Simulation summary

[HSE] rock-salt strontium monotelluride: ε∞ = 5.32, real part of the refractive index = 2.31, optical anisotropy Δn = 0.000, sub-bandgap reflectance = 0.156, electronic polarizability αe = 10.4 Å³ per formula unit [experiment: refractive index 2.408 (at 589 nm)]
[PBEsol+U] CuFe5O8 (space group F-43m, cubic): ε∞ = 7.65, ionic permittivity = 11.0, real part of the refractive index = 2.77, optical anisotropy Δn = 0.000, sub-bandgap reflectance = 0.220, electronic polarizability αe = 24.7 Å³ per formula unit
[r2SCAN+U and HSE06] Na2UF6 (space group P-3, trigonal): ε∞ = 2.29, ionic permittivity = 8.45, real part of the refractive index = 1.51, optical anisotropy Δn = 0.000, sub-bandgap reflectance = 0.042, electronic polarizability αe = 8.25 Å³ per formula unit
[HSE] Ba2AlF7 (space group C2/c): ε∞ = 2.15, real part of the refractive index = 1.47, optical anisotropy Δn = 0.012, sub-bandgap reflectance = 0.036, electronic polarizability αe = 10.6 Å³ per formula unit
[r2SCAN+U and HSE06] manganese(II) metavanadate (space group C2/c, monoclinic): ε∞ = 4.11, ionic permittivity = 4.59, real part of the refractive index = 2.03, optical anisotropy Δn = 0.045, sub-bandgap reflectance = 0.115, electronic polarizability αe = 15.4 Å³ per formula unit
[HSE] yttrium(III) selenite (space group P-1, triclinic): ε∞ = 3.17, real part of the refractive index = 1.78, optical anisotropy Δn = 0.130, sub-bandgap reflectance = 0.079, electronic polarizability αe = 21.5 Å³ per formula unit
[HSE] LiHoS2 (space group R-3m, rhombohedral): ε∞ = 5.20, real part of the refractive index = 2.28, optical anisotropy Δn = 0.183, sub-bandgap reflectance = 0.152, electronic polarizability αe = 11.2 Å³ per formula unit
[HSE] SrCaO2 (space group R-3m, rhombohedral): ε∞ = 3.37, real part of the refractive index = 1.84, optical anisotropy Δn = 0.001, sub-bandgap reflectance = 0.087, electronic polarizability αe = 6.51 Å³ per formula unit
[HSE] Ag(AsF6)F (space group Pnma, orthorhombic): ε∞ = 2.46, real part of the refractive index = 1.57, optical anisotropy Δn = 0.381, sub-bandgap reflectance = 0.049, electronic polarizability αe = 10.3 Å³ per formula unit
[HSE] MgCrO4 (space group Cmcm): ε∞ = 3.34, real part of the refractive index = 1.83, optical anisotropy Δn = 0.086, sub-bandgap reflectance = 0.086, electronic polarizability αe = 7.57 Å³ per formula unit
[r²SCAN] beryllium diphosphide (space group C2/c, monoclinic): ε∞ = 9.06, ionic permittivity = 0.27, real part of the refractive index = 3.01, optical anisotropy Δn = 0.047, sub-bandgap reflectance = 0.251, electronic polarizability αe = 8.24 Å³ per formula unit
[r2SCAN+rVV10 and HSE06] MnSiS4 (space group C2/m, monoclinic): ε∞ = 9.49, ionic permittivity = 5.62, real part of the refractive index = 3.08, optical anisotropy Δn = 1.228, sub-bandgap reflectance = 0.260, electronic polarizability αe = 19.4 Å³ per formula unit
[HSE] TlV5S8 (space group Cm, monoclinic): ε∞ = 10.5, real part of the refractive index = 3.24, optical anisotropy Δn = 0.468, sub-bandgap reflectance = 0.280, electronic polarizability αe = 46.6 Å³ per formula unit
[HSE] Ca2MnFeO5 (space group Pnma): ε∞ = 4.35, real part of the refractive index = 2.09, optical anisotropy Δn = 0.032, sub-bandgap reflectance = 0.124, electronic polarizability αe = 13.9 Å³ per formula unit
[HSE] Nb2Co2GaSb (space group I-42d, tetragonal): ε∞ = 20.3, real part of the refractive index = 4.50, optical anisotropy Δn = 0.005, sub-bandgap reflectance = 0.405, electronic polarizability αe = 20.3 Å³ per formula unit
[r2SCAN+rVV10 and HSE06] silver(II) trifluoromethanesulfonate (space group P-1, triclinic): ε∞ = 2.60, ionic permittivity = 1.49, real part of the refractive index = 1.61, optical anisotropy Δn = 0.279, sub-bandgap reflectance = 0.055, electronic polarizability αe = 18.5 Å³ per formula unit
[r2SCAN and r2SCAN+rVV10] AgInSiSe4 (space group I-4, tetragonal): ε∞ = 7.10, ionic permittivity = 2.86, real part of the refractive index = 2.66, optical anisotropy Δn = 0.019, sub-bandgap reflectance = 0.206, electronic polarizability αe = 28.4 Å³ per formula unit
[r²SCAN] monoclinic dibarium magnesium disilicate: ε∞ = 2.88, ionic permittivity = 5.96, real part of the refractive index = 1.70, optical anisotropy Δn = 0.028, sub-bandgap reflectance = 0.067, electronic polarizability αe = 16.5 Å³ per formula unit
[r2SCAN+U and HSE06] cobalt orthotellurate (space group R3, rhombohedral): ε∞ = 4.29, ionic permittivity = 7.20, real part of the refractive index = 2.07, optical anisotropy Δn = 0.052, sub-bandgap reflectance = 0.122, electronic polarizability αe = 13.5 Å³ per formula unit
[r²SCAN] bismuth oxytelluride (space group I4/mmm, tetragonal): ε∞ = 13.4, real part of the refractive index = 3.65, optical anisotropy Δn = 0.573, sub-bandgap reflectance = 0.325, electronic polarizability αe = 19.5 Å³ per formula unit, highest polar LO phonon frequency = 478 cm⁻¹
[r2SCAN and HSE06] Gd3ScO6 (space group Cmc21, orthorhombic): ε∞ = 3.96, ionic permittivity = 12.9, real part of the refractive index = 1.99, optical anisotropy Δn = 0.045, sub-bandgap reflectance = 0.110, electronic polarizability αe = 16.7 Å³ per formula unit
[r²SCAN] Zr5Ti7O24 (space group P2, monoclinic): ε∞ = 5.72, ionic permittivity = 56.1, real part of the refractive index = 2.39, optical anisotropy Δn = 0.198, sub-bandgap reflectance = 0.168, electronic polarizability αe = 57.6 Å³ per formula unit
[HSE] ZnSbF5 (space group P21/c, monoclinic): ε∞ = 2.60, real part of the refractive index = 1.61, optical anisotropy Δn = 0.054, sub-bandgap reflectance = 0.055, electronic polarizability αe = 8.12 Å³ per formula unit
[HSE] RbNaMgP2O7 (space group Cmc21, orthorhombic): ε∞ = 2.14, real part of the refractive index = 1.46, optical anisotropy Δn = 0.018, sub-bandgap reflectance = 0.035, electronic polarizability αe = 12.2 Å³ per formula unit